First-principles data

optB88-vdW//rev-vdW-DF2 run on (CH3)3CNH2* on dmpd-precovered Ru(0001) (1.3 dmpd/nm²), 1.59 nm² cell, dmpd: 2,4-dimethylpentadienyl (remark: the same calculation in rev-vdW-DF2 missed its lab check on clean surfaces; the clean surface's cell may differ in width) finished: shift in adsorption energy vs. the clean surface (positive if weaker) = 0.13 eV